Crystal	Symmetry	Theory	Calculated band gap [eV]
SiB4CO6	F-43m	HSE06 hybrid DFT	5.63
Cs3AgAu2As2	C2/m	HSE06 with spin-orbit coupling	1.62
CaAg2VO4	P-1	r²SCAN+U	0.00
ZrMnNi2Ga2	P-3m1	r2SCAN meta-GGA	0.00
YMn3Au2	P6/mmm	r2SCAN meta-GGA	0.00
YMnScGaO6	P31m	HSE06 hybrid DFT	2.72
FeAsTe	P2_12_12	HSE06 hybrid DFT	1.39
ZnScNb2N5	Cm	r2SCAN meta-GGA	1.93